CrRu₂Ir₆ [C2/m] by DFT (PBEsol) => bulk modulus 365 GPa
BaZn₂Si [R3m] by MACE-MPA-0 (machine-learned potential) => shear modulus (Hill average) 22.86 GPa, Young's modulus (Hill average) 57.86 GPa, elastic constant C11 77.72 GPa, elastic constant C12 30.40 GPa, elastic constant C13 24.31 GPa, elastic constant C33 60.43 GPa
YHCl₂ [P6₃/mmc], -0.5% strain applied along the [11̄00] axis by r2SCAN+D3(BJ) => hole mass (harmonic mean over directions) 2.026 m_e, energy relative to the unstrained cell 0.170 meV/atom, uniaxial stress, positive in tension -0.555 GPa
Pb₃CdS₃Se [R3m] by DFT (PBEsol) => energy of formation -0.5 eV per atom